Relaxed structures from a DFT study of interstitial O near the interface of SiO2 on the polar faces of 4H-SiC

They can include metastable forms and reference structures, such as a clean host or a free molecule. Learned potentials proposed many of the starting structures, and made any amorphous part.

A periodic cell (C91H8O64Si120, charge -1, net moment 1 μB), relaxed in HSE06:
283
Lattice="11.0972 0 0 -0.4268 11.089 0 -0.8096 0.6209 25.9901" pbc="T T T"
C 4.06 4.636 0.494
C 4.932 1.635 0.635
C 3.169 7.627 0.618
C 7.964 1.043 0.718
C 1.883 2.38 0.744
C 0.969 5.299 0.716
C 6.158 6.864 0.688
C 8.277 9.025 0.692
C 2.316 10.559 0.746
C 10.847 0.108 0.756
C 10.01 3.05 0.781
C 7.033 3.89 0.763
C 9.183 6.066 0.8
C 0.181 8.287 0.798
C 5.306 9.815 0.767
Si 3.623 2.898 1.224
Si 2.751 5.855 1.164
Si 6.598 2.174 1.338
Si 5.738 5.132 1.283
Si 7.854 7.319 1.348
Si 4.878 8.085 1.325
Si 1.893 8.818 1.338
Si 7.036 10.322 1.262
Si 4.035 11.04 1.349
Si 1.455 0.66 1.368
Si 0.602 3.576 1.377
Si 8.735 4.319 1.387
Si -0.226 6.582 1.436
Si 9.982 9.496 1.376
Si 9.632 1.361 1.492
C 3.617 2.901 3.138
C 2.75 5.85 3.102
C 1.462 0.665 3.236
C 6.598 2.149 3.213
C 0.61 3.606 3.243
C 5.729 5.117 3.171
C 7.876 7.317 3.226
C 4.881 8.069 3.201
C 1.903 8.805 3.218
C 7.04 10.306 3.169
C 4.036 11.031 3.217
C 9.604 1.383 3.32
C 8.734 4.358 3.251
C -0.222 6.57 3.284
C 10 9.518 3.253
Si 6.178 0.422 3.837
Si 3.179 1.173 3.827
Si 5.314 3.392 3.814
Si 2.329 4.136 3.79
Si 7.435 5.592 3.85
Si 4.449 6.339 3.814
Si 1.497 7.073 3.846
Si 6.593 8.571 3.83
Si 3.607 9.3 3.849
Si 0.212 1.893 3.913
Si 8.304 2.632 3.876
Si 10.442 4.842 3.888
Si 9.581 7.803 3.887
Si 0.62 10.027 3.874
Si 8.726 10.748 3.894
C 6.188 0.4 5.709
C 3.171 1.166 5.704
C 8.307 2.63 5.739
C 5.319 3.393 5.69
C 2.322 4.147 5.67
C 7.441 5.593 5.739
C 4.456 6.34 5.717
C 1.493 7.078 5.738
C 6.593 8.561 5.728
C 3.61 9.294 5.725
C 0.205 1.896 5.786
C 10.439 4.849 5.763
C 9.585 7.807 5.766
C 0.625 10.031 5.767
C 8.728 10.752 5.772
Si 6.577 2.13 6.331
Si 3.6 2.905 6.285
Si 4.044 11.036 6.34
Si 1.493 0.671 6.394
Si 9.581 1.396 6.38
Si 0.644 3.631 6.369
Si 8.723 4.353 6.368
Si 5.728 5.101 6.352
Si 2.762 5.841 6.369
Si -0.214 6.577 6.367
Si 7.864 7.323 6.361
Si 4.884 8.065 6.362
Si 1.916 8.803 6.382
Si 10.016 9.532 6.397
Si 7.017 10.277 6.387
C 3.54 2.96 8.112
C 6.641 2.129 8.191
C 8.727 4.354 8.249
C 5.726 5.094 8.246
C -0.209 6.581 8.244
C 7.864 7.329 8.237
C 4.038 10.961 8.211
C 1.5 0.675 8.294
C 9.588 1.385 8.254
C 0.64 3.629 8.251
C 2.761 5.849 8.272
C 4.895 8.055 8.261
C 1.912 8.803 8.275
C 10.017 9.536 8.281
C 7.017 10.28 8.287
Si 4.86 1.672 8.444
Si 10.041 3.104 8.841
Si 6.991 3.83 8.837
Si 9.165 6.108 8.819
Si 7.874 0.927 8.912
Si 1.941 2.421 8.91
Si 4.018 4.581 8.901
Si 1.06 5.342 8.902
Si 6.163 6.816 8.883
Si 3.193 7.568 8.906
Si 0.207 8.302 8.892
Si 8.299 9.046 8.899
Si 5.302 9.786 8.915
Si 2.365 10.527 8.911
Si -0.646 11.271 8.903
O 4.527 1.955 10.011
C 10.062 3.089 10.709
C 6.978 3.816 10.702
C 9.165 6.11 10.672
C 7.887 0.921 10.84
C 1.934 2.417 10.85
C 4.035 4.584 10.842
C 1.056 5.34 10.818
C 6.169 6.812 10.788
C 3.198 7.559 10.821
C 0.203 8.294 10.787
C 8.302 9.041 10.798
C 5.312 9.778 10.837
C 2.358 10.53 10.817
C -0.647 11.273 10.801
Si 8.733 4.34 11.097
C 4.908 1.626 11.317
Si 1.498 0.681 11.413
Si 5.767 5.071 11.396
Si -0.251 6.558 11.388
Si 7.885 7.291 11.381
Si 1.909 8.798 11.417
Si 10.023 9.542 11.389
Si 7.025 10.276 11.443
Si 9.604 1.42 11.451
Si 0.614 3.618 11.458
Si 2.768 5.833 11.457
Si 4.906 8.046 11.461
Si 6.673 2.164 11.581
Si 3.585 2.92 11.649
Si 4.028 10.931 11.609
C 8.742 4.325 12.826
C 1.494 0.678 13.282
C 5.821 5.069 13.29
C -0.28 6.532 13.292
C 7.907 7.262 13.281
C 1.885 8.793 13.3
C 10.025 9.554 13.264
C 7.028 10.271 13.34
C 9.598 1.447 13.438
C 0.565 3.628 13.42
C 2.78 5.856 13.372
C 4.921 8.042 13.415
C 6.663 2.174 13.499
C 4.023 10.94 13.509
C 3.557 2.954 13.602
Si 10.203 4.797 13.841
Si 7.647 5.431 13.796
Si 9.601 7.81 13.84
Si 8.388 2.884 13.924
Si 4.552 6.288 13.93
Si 1.422 7.072 13.896
Si 0.625 10.043 13.887
Si 8.74 10.769 13.931
Si 6.188 0.407 14.022
Si 3.166 1.145 14.02
Si 0.234 1.872 13.996
Si 5.358 3.417 14.026
Si 6.668 8.514 13.958
Si 2.226 4.211 14.096
Si 3.556 9.189 14.074
C 8.756 4.428 15.146
H 1.259 7.146 15.345
O 9.543 7.935 15.475
O 0.658 10.203 15.537
O 6.08 0.386 15.638
O 2.944 1.004 15.648
O 4.765 6.163 15.568
O 6.992 8.546 15.594
O 8.74 10.5 15.565
O 0.421 1.652 15.664
O 5.551 3.653 15.653
O 1.909 4.532 15.698
O 3.308 8.898 15.684
Si 8.487 8.989 16.121
Si 1.507 0.53 16.235
H 8.753 4.486 16.23
Si 5.162 4.934 16.552
H 10.397 1.787 17.077
Si 2.362 5.143 17.127
Si 3.061 8.238 17.148
Si 6.219 0.739 17.185
O 2.41 6.754 17.154
O 7.447 1.769 17.345
O 3.843 4.568 17.412
O 6.223 5.319 17.703
O 8.73 8.931 17.694
O 4.885 1.468 17.762
O 4.522 8.182 17.825
O 1.186 11.488 17.839
O 10.023 1.587 17.945
O 6.056 10.412 17.937
O 2.08 9.107 18.097
Si 8.606 2.167 18.391
O 1.482 4.584 18.364
O 8.684 3.789 18.525
O 8.924 6.481 18.731
Si 5.554 9.065 18.68
Si 8.369 7.989 18.947
Si 1.461 10.327 18.956
O 6.761 8.073 19.083
Si 4.54 2.217 19.157
O 2.978 2.597 19.293
Si 5.85 5.047 19.292
O 5.459 3.491 19.439
Si 8.672 5.075 19.506
Si 1.873 3.7 19.673
O 0.053 10.017 19.67
O 8.186 1.459 19.784
H 4.802 5.931 19.792
O 4.818 9.537 20.024
O 0.522 2.994 20.216
O 7.203 5.228 20.166
O 2.486 10.679 20.183
O 4.953 1.157 20.294
O 9.032 8.6 20.271
O 9.777 4.849 20.654
Si 4.036 10.768 20.691
Si 10.078 9.689 20.829
O 2.432 4.645 20.894
Si 8.669 1.165 21.288
Si -0.524 3.599 21.308
O 9.242 10.979 21.326
O 9.528 2.465 21.746
O 1.047 6.694 21.756
O -0.247 9.01 22.077
O 7.338 0.938 22.198
Si 1.649 5.247 22.184
O 4.504 10.689 22.237
O 0.405 4.222 22.499
Si 0.191 7.629 22.764
Si 5.62 11.536 23.07
O 9.966 6.787 23.21
O 2.529 5.511 23.511
O 5.228 1.586 23.834
O 1.146 7.915 24.041
O 8.832 4.458 24.106
O 4.1 3.704 24.214
O 9.761 2.032 24.323
O 5.073 5.997 24.302
O 3.932 8.185 24.265
O 6.671 8.254 24.272
O 2.372 10.113 24.324
O 8.708 10.378 24.333
O 6.168 10.657 24.294
O -0.003 11.25 24.328
O 2.629 1.576 24.355
Si 9.585 5.874 24.481
Si 3.679 5.179 24.609
Si 4.073 2.21 24.749
Si 5.317 7.518 24.818
Si 2.439 8.564 24.766
Si 7.316 9.673 24.835
Si 1.496 11.321 24.901
Si 9.631 11.627 24.891
Si 8.798 3.119 25.054
O 7.45 2.139 25.331
O -0.103 5.674 25.293
O 8.543 6.759 25.356
H 0.989 3.011 25.641
H 6.259 4.502 25.66
H -0.653 8.862 25.694
H 4.467 10.442 25.665

A periodic cell (C91H8O64Si120, charge -2), relaxed in HSE06:
283
Lattice="11.0972 0 0 -0.4268 11.089 0 -0.8096 0.6209 25.9901" pbc="T T T"
C 4.059 4.635 0.508
C 4.934 1.633 0.649
C 3.168 7.625 0.628
C 7.963 1.046 0.73
C 0.969 5.3 0.726
C 6.156 6.863 0.703
C 8.272 9.029 0.704
C 10.849 0.113 0.771
C 1.885 2.381 0.761
C 10.012 3.053 0.792
C 7.033 3.892 0.777
C 9.182 6.067 0.811
C 0.179 8.288 0.804
C 5.304 9.816 0.783
C 2.316 10.561 0.762
Si 3.625 2.896 1.248
Si 2.75 5.853 1.184
Si 5.737 5.13 1.304
Si 4.876 8.086 1.343
Si 7.033 10.325 1.284
Si 1.459 0.663 1.394
Si 6.599 2.176 1.356
Si 0.606 3.58 1.394
Si 8.735 4.32 1.404
Si -0.227 6.584 1.448
Si 7.853 7.321 1.361
Si 1.891 8.817 1.35
Si 9.98 9.498 1.388
Si 4.034 11.042 1.373
Si 9.628 1.365 1.508
C 2.749 5.846 3.119
C 6.596 2.151 3.225
C 3.619 2.899 3.159
C 5.728 5.113 3.191
C 7.874 7.318 3.235
C 4.878 8.068 3.214
C 1.903 8.802 3.221
C 7.036 10.31 3.188
C 4.035 11.034 3.239
C 1.465 0.668 3.26
C 9.597 1.387 3.33
C 0.614 3.611 3.254
C 8.734 4.356 3.266
C -0.224 6.571 3.291
C 9.996 9.518 3.256
Si 5.314 3.386 3.843
Si 2.334 4.129 3.823
Si 4.446 6.338 3.833
Si 6.59 8.571 3.846
Si 6.175 0.431 3.863
Si 3.183 1.178 3.872
Si 0.205 1.9 3.924
Si 8.294 2.632 3.902
Si 10.444 4.842 3.906
Si 7.437 5.593 3.865
Si 1.495 7.074 3.863
Si 9.58 7.803 3.899
Si 3.602 9.3 3.867
Si 0.617 10.02 3.882
Si 8.726 10.75 3.909
C 6.183 0.418 5.732
C 5.324 3.383 5.718
C 2.331 4.137 5.708
C 7.443 5.596 5.745
C 4.453 6.337 5.726
C 1.492 7.078 5.746
C 6.589 8.564 5.736
C 3.604 9.288 5.737
C 3.183 1.172 5.758
C 0.188 1.907 5.775
C 8.29 2.632 5.771
C 10.441 4.849 5.773
C 9.582 7.804 5.771
C 0.617 10.016 5.752
C 8.727 10.753 5.779
Si 1.454 0.662 6.39
Si 9.575 1.4 6.397
Si 6.575 2.134 6.399
Si 3.615 2.92 6.368
Si 0.644 3.624 6.404
Si 8.727 4.357 6.386
Si 5.73 5.104 6.368
Si 2.756 5.845 6.391
Si -0.214 6.577 6.383
Si 7.864 7.326 6.371
Si 4.879 8.062 6.379
Si 1.908 8.807 6.414
Si 10.015 9.529 6.408
Si 7.016 10.281 6.405
Si 4.054 11.006 6.376
C 1.343 0.634 8.203
C 3.642 3.025 8.184
C 5.746 5.121 8.245
C 7.864 7.329 8.241
C 4.132 10.927 8.194
C 9.546 1.397 8.263
C 6.552 2.12 8.267
C 0.658 3.616 8.268
C 8.729 4.354 8.257
C 2.751 5.873 8.283
C -0.21 6.583 8.253
C 4.894 8.038 8.268
C 1.912 8.828 8.29
C 10.001 9.514 8.285
C 7.039 10.271 8.29
Si 6.981 3.835 8.839
Si 9.166 6.11 8.825
Si 7.845 0.931 8.915
Si 1.999 2.317 8.946
Si 10.058 3.104 8.851
Si 4.037 4.643 8.891
Si 1.053 5.328 8.91
Si 6.17 6.822 8.888
Si 3.172 7.594 8.916
Si 0.22 8.311 8.902
Si 8.304 9.038 8.903
Si 5.33 9.76 8.897
Si 2.36 10.655 8.945
Si -0.699 11.259 8.886
Si 4.758 1.621 8.955
O 3.182 1.174 9.459
C 10.042 3.1 10.719
C 6.985 3.849 10.696
C 9.157 6.119 10.676
C 7.884 0.922 10.834
C 4.036 4.608 10.817
C 1.042 5.351 10.828
C 6.164 6.826 10.788
C 3.189 7.555 10.831
C 0.186 8.288 10.8
C 8.295 9.042 10.8
C 5.311 9.777 10.819
C -0.672 11.272 10.795
C 4.948 1.666 10.944
C 1.851 2.46 10.904
C 2.306 10.448 10.874
Si 8.726 4.354 11.096
Si 1.478 0.676 11.412
Si 9.592 1.423 11.443
Si 5.763 5.085 11.382
Si 2.762 5.832 11.446
Si -0.264 6.564 11.392
Si 7.878 7.298 11.382
Si 10.015 9.546 11.388
Si 7.014 10.28 11.429
Si 6.629 2.168 11.484
Si 3.597 2.89 11.499
Si 0.579 3.642 11.49
Si 4.895 8.06 11.453
Si 1.887 8.766 11.452
Si 4.015 10.999 11.48
C 8.736 4.339 12.825
C 1.467 0.672 13.289
C 5.812 5.077 13.274
C -0.294 6.531 13.301
C 7.895 7.268 13.283
C 1.866 8.768 13.335
C 10.012 9.557 13.268
C 7.017 10.277 13.328
C 9.582 1.454 13.438
C 6.64 2.18 13.424
C 2.778 5.849 13.364
C 4.913 8.049 13.408
C 4.02 10.97 13.424
C 3.582 2.92 13.486
C 0.545 3.639 13.453
Si 7.63 5.436 13.79
Si 9.591 7.814 13.837
Si 8.36 2.884 13.888
Si 10.183 4.801 13.86
Si 4.547 6.292 13.914
Si 1.411 7.05 13.911
Si 0.614 10.038 13.893
Si 8.726 10.777 13.921
Si 6.168 0.426 13.966
Si 3.159 1.141 13.964
Si 0.219 1.874 14
Si 5.348 3.409 13.966
Si 2.247 4.187 14.047
Si 6.657 8.525 13.95
Si 3.551 9.209 14.035
C 8.711 4.423 15.143
H 1.245 7.078 15.361
O 9.533 7.941 15.475
O 0.66 10.202 15.548
O 6.07 0.422 15.594
O 2.949 1.021 15.605
O 5.511 3.631 15.607
O 4.779 6.163 15.556
O 6.984 8.559 15.591
O 8.728 10.513 15.56
O 0.414 1.651 15.675
O 2.014 4.476 15.678
O 3.334 8.938 15.669
Si 8.48 9.001 16.108
Si 1.523 0.537 16.212
H 8.69 4.471 16.227
Si 5.184 4.92 16.514
Si 6.216 0.747 17.143
H 10.399 1.738 17.069
Si 2.411 5.137 17.098
O 2.443 6.751 17.119
Si 3.077 8.245 17.113
O 7.44 1.778 17.337
O 3.892 4.586 17.433
O 4.883 1.462 17.748
O 6.271 5.286 17.656
O 8.74 8.945 17.684
O 4.529 8.187 17.815
O 1.222 11.492 17.823
O 10.017 1.558 17.941
O 6.061 10.416 17.89
O 2.085 9.093 18.08
O 1.513 4.594 18.337
Si 8.607 2.158 18.379
O 8.71 3.779 18.521
Si 5.571 9.073 18.649
O 8.942 6.482 18.715
Si 8.384 7.992 18.925
Si 1.48 10.323 18.933
Si 4.553 2.22 19.14
O 6.776 8.077 19.058
Si 5.87 5.04 19.241
O 2.993 2.608 19.289
O 5.483 3.485 19.42
Si 8.686 5.075 19.487
Si 1.889 3.716 19.652
H 4.825 5.934 19.729
O 0.074 10.023 19.663
O 8.183 1.46 19.779
O 4.859 9.555 20.005
O 7.211 5.231 20.133
O 0.532 3.014 20.191
O 2.51 10.667 20.162
O 4.962 1.167 20.286
O 9.05 8.597 20.254
O 9.779 4.854 20.65
Si 4.057 10.771 20.672
Si 10.092 9.688 20.813
O 2.438 4.657 20.883
Si 8.676 1.164 21.279
Si -0.514 3.602 21.291
O 9.247 10.975 21.311
O 9.547 2.459 21.732
O 1.051 6.693 21.762
O -0.243 9.007 22.069
O 7.349 0.942 22.2
Si 1.657 5.246 22.181
O 4.518 10.692 22.223
O 0.415 4.217 22.487
Si 0.194 7.631 22.768
Si 5.625 11.538 23.068
O 9.97 6.789 23.219
O 2.534 5.5 23.512
O 5.225 1.583 23.834
O 1.151 7.92 24.041
O 8.839 4.457 24.114
O 4.108 3.702 24.23
O 9.759 2.032 24.331
O 5.07 5.999 24.313
O 3.932 8.189 24.275
O 6.668 8.256 24.289
O 2.372 10.116 24.338
O 8.708 10.383 24.348
O 6.169 10.658 24.291
O -0.002 11.255 24.342
O 2.632 1.577 24.368
Si 9.588 5.875 24.492
Si 3.678 5.176 24.624
Si 4.078 2.207 24.764
Si 5.314 7.519 24.835
Si 2.44 8.565 24.78
Si 7.313 9.678 24.849
Si 1.497 11.324 24.919
Si 9.632 11.631 24.909
Si 8.799 3.121 25.067
O 7.449 2.142 25.341
O -0.098 5.68 25.3
O 8.54 6.754 25.364
H 0.994 3.009 25.658
H 6.258 4.505 25.674
H -0.655 8.862 25.7
H 4.464 10.448 25.682

A periodic cell (C91H8O64Si120, charge +1, net moment 1 μB), relaxed in HSE06:
283
Lattice="11.0972 0 0 -0.4268 11.089 0 -0.8096 0.6209 25.9901" pbc="T T T"
C 4.06 4.635 0.49
C 4.931 1.634 0.63
C 3.17 7.626 0.611
C 7.966 1.042 0.711
C 1.883 2.38 0.741
C 0.966 5.296 0.704
C 6.16 6.862 0.684
C 8.278 9.025 0.69
C 2.317 10.558 0.741
C 10.85 0.107 0.752
C 10.01 3.047 0.776
C 7.032 3.888 0.759
C 9.186 6.063 0.789
C 0.183 8.286 0.792
C 5.307 9.813 0.763
Si 2.752 5.857 1.149
Si 3.624 2.899 1.21
Si 6.595 2.173 1.324
Si 5.736 5.131 1.272
Si 7.853 7.322 1.337
Si 4.878 8.083 1.312
Si 1.895 8.818 1.324
Si 7.036 10.322 1.25
Si 4.034 11.04 1.335
Si 1.456 0.658 1.36
Si 0.599 3.575 1.366
Si 8.735 4.317 1.374
Si -0.226 6.586 1.427
Si 9.981 9.497 1.366
Si 9.634 1.359 1.482
C 3.617 2.899 3.134
C 2.75 5.849 3.097
C 1.466 0.664 3.238
C 6.601 2.147 3.208
C 0.611 3.605 3.239
C 8.736 4.358 3.244
C 5.731 5.113 3.17
C 7.879 7.315 3.222
C 4.883 8.065 3.195
C 1.903 8.803 3.212
C 10.003 9.517 3.25
C 7.041 10.305 3.17
C 4.038 11.028 3.213
C 9.608 1.381 3.315
C -0.22 6.569 3.279
Si 6.176 0.422 3.823
Si 3.182 1.173 3.814
Si 5.314 3.389 3.8
Si 2.328 4.137 3.775
Si 7.436 5.592 3.841
Si 4.448 6.337 3.804
Si 1.498 7.074 3.837
Si 6.592 8.569 3.82
Si 3.606 9.295 3.83
Si 0.214 1.893 3.904
Si 8.309 2.632 3.857
Si 10.443 4.842 3.878
Si 9.581 7.803 3.88
Si 0.621 10.025 3.866
Si 8.727 10.748 3.885
C 6.18 0.408 5.71
C 3.186 1.166 5.706
C 8.322 2.633 5.729
C 5.32 3.38 5.69
C 2.319 4.15 5.664
C 7.443 5.591 5.735
C 4.457 6.335 5.713
C 1.494 7.074 5.736
C 6.593 8.561 5.723
C 3.607 9.277 5.715
C 0.21 1.894 5.782
C 10.442 4.849 5.76
C 9.587 7.805 5.763
C 0.627 10.029 5.764
C 8.729 10.751 5.768
Si 6.618 2.139 6.294
Si 3.583 2.922 6.261
Si 5.731 5.099 6.347
Si 4.038 10.991 6.303
Si 1.495 0.668 6.39
Si 9.589 1.392 6.375
Si 0.643 3.629 6.366
Si 8.731 4.357 6.363
Si 2.763 5.841 6.366
Si -0.212 6.575 6.364
Si 7.868 7.322 6.356
Si 4.889 8.056 6.358
Si 1.913 8.794 6.379
Si 10.018 9.529 6.393
Si 7.02 10.273 6.383
C 3.571 2.929 8.096
C 6.617 2.124 8.162
C 8.729 4.348 8.246
C 5.727 5.097 8.241
C -0.208 6.581 8.242
C 7.864 7.328 8.234
C 4.043 10.984 8.181
C 1.498 0.674 8.29
C 9.583 1.389 8.253
C 0.653 3.627 8.251
C 2.764 5.836 8.271
C 4.891 8.059 8.259
C 1.919 8.801 8.275
C 10.019 9.537 8.278
C 7.018 10.278 8.282
Si 4.869 1.663 8.522
Si 6.987 3.833 8.836
Si 9.167 6.106 8.825
Si 7.874 0.917 8.91
Si 1.948 2.408 8.914
Si 10.052 3.102 8.85
Si 4.031 4.574 8.905
Si 1.061 5.342 8.911
Si 6.166 6.818 8.89
Si 3.195 7.557 8.916
Si 0.21 8.3 8.9
Si 8.304 9.042 8.903
Si 5.311 9.786 8.912
Si 2.361 10.53 8.911
Si -0.647 11.267 8.91
O 4.548 1.93 10.05
C 10.065 3.088 10.713
C 6.976 3.81 10.699
C 9.164 6.11 10.673
C 7.879 0.927 10.836
C 4.034 4.578 10.844
C 1.057 5.34 10.819
C 6.168 6.814 10.787
C 3.198 7.558 10.823
C 0.203 8.296 10.788
C 8.3 9.043 10.796
C 5.306 9.786 10.833
C 2.364 10.532 10.814
C -0.648 11.276 10.801
C 1.94 2.42 10.852
Si 8.729 4.344 11.106
Si 1.497 0.685 11.423
C 4.9 1.635 11.362
Si 5.765 5.073 11.406
Si -0.254 6.561 11.401
Si 7.882 7.294 11.392
Si 1.906 8.8 11.429
Si 10.02 9.544 11.4
Si 9.6 1.424 11.467
Si 0.613 3.623 11.473
Si 2.766 5.836 11.471
Si 4.903 8.05 11.475
Si 7.02 10.28 11.451
Si 6.674 2.17 11.613
Si 4.023 10.931 11.639
Si 3.572 2.936 11.7
C 8.744 4.319 12.832
C 1.497 0.679 13.282
C 5.822 5.066 13.29
C -0.28 6.532 13.296
C 7.907 7.26 13.282
C 1.885 8.794 13.303
C 10.024 9.555 13.265
C 7.025 10.272 13.339
C 9.598 1.446 13.441
C 0.565 3.628 13.422
C 2.781 5.856 13.377
C 4.921 8.043 13.416
C 6.666 2.175 13.518
C 4.021 10.936 13.526
C 3.553 2.959 13.627
Si 7.647 5.431 13.808
Si 8.389 2.886 13.945
Si 10.202 4.8 13.854
Si 4.553 6.289 13.944
Si 1.421 7.075 13.909
Si 9.599 7.813 13.852
Si 0.623 10.046 13.898
Si 8.738 10.768 13.943
Si 6.187 0.405 14.045
Si 3.163 1.143 14.043
Si 0.235 1.872 14.008
Si 6.667 8.515 13.968
Si 5.361 3.422 14.053
Si 2.218 4.219 14.122
Si 3.553 9.186 14.095
C 8.756 4.434 15.154
H 1.258 7.15 15.356
O 9.539 7.938 15.48
O 0.652 10.209 15.541
O 4.774 6.166 15.571
O 6.992 8.547 15.594
O 8.737 10.498 15.568
O 6.078 0.38 15.652
O 2.938 0.999 15.661
O 0.424 1.656 15.664
O 5.564 3.666 15.666
O 1.884 4.545 15.707
O 3.3 8.886 15.69
Si 8.484 8.99 16.139
H 8.75 4.496 16.238
Si 1.5 0.53 16.256
Si 5.16 4.942 16.574
H 10.406 1.82 17.116
Si 2.348 5.145 17.146
Si 6.224 0.734 17.206
O 2.4 6.756 17.158
Si 3.058 8.236 17.169
O 7.456 1.762 17.34
O 3.83 4.565 17.404
O 6.214 5.33 17.723
O 8.725 8.931 17.706
O 4.89 1.466 17.773
O 4.522 8.179 17.829
O 6.06 10.402 17.943
O 1.178 11.492 17.852
O 10.022 1.58 17.967
O 2.076 9.116 18.101
Si 8.602 2.17 18.4
O 1.472 4.577 18.375
O 8.682 3.793 18.515
O 8.922 6.48 18.732
Si 5.552 9.059 18.694
Si 8.365 7.984 18.963
Si 1.454 10.328 18.972
O 6.758 8.066 19.094
Si 4.541 2.216 19.17
O 2.977 2.593 19.292
Si 5.852 5.048 19.317
O 5.456 3.492 19.444
Si 8.676 5.074 19.506
Si 1.871 3.689 19.683
O 0.043 10.015 19.671
O 8.17 1.47 19.791
H 4.803 5.93 19.82
O 4.808 9.534 20.03
O 0.525 2.98 20.23
O 7.211 5.222 20.178
O 2.478 10.68 20.197
O 4.95 1.155 20.308
O 9.028 8.597 20.285
O 9.786 4.845 20.648
Si 4.029 10.765 20.699
Si 10.071 9.693 20.832
O 2.431 4.64 20.898
Si 8.665 1.17 21.29
Si -0.524 3.595 21.311
O 9.236 10.984 21.328
O 9.521 2.468 21.756
O 1.05 6.7 21.753
O -0.248 9.022 22.084
O 7.34 0.935 22.21
Si 1.643 5.25 22.179
O 4.5 10.681 22.246
O 0.399 4.229 22.505
Si 0.191 7.637 22.753
Si 5.619 11.53 23.067
O 9.967 6.792 23.204
O 2.523 5.516 23.512
O 5.232 1.58 23.842
O 1.14 7.918 24.042
O 8.824 4.461 24.108
O 4.103 3.704 24.214
O 9.766 2.032 24.324
O 5.079 5.991 24.304
O 3.936 8.182 24.263
O 6.68 8.246 24.275
O 2.384 10.115 24.324
O 8.711 10.374 24.335
O 6.163 10.654 24.302
O -0.002 11.243 24.326
O 2.623 1.582 24.356
Si 9.586 5.875 24.464
Si 3.678 5.18 24.592
Si 4.072 2.209 24.735
Si 2.44 8.562 24.749
Si 5.32 7.515 24.804
Si 7.316 9.672 24.824
Si 1.499 11.319 24.887
Si 9.633 11.624 24.879
Si 8.797 3.118 25.041
O 7.452 2.134 25.331
O -0.106 5.671 25.292
O 8.555 6.764 25.356
H 0.989 3.008 25.637
H 6.257 4.501 25.654
H -0.652 8.859 25.688
H 4.471 10.441 25.661
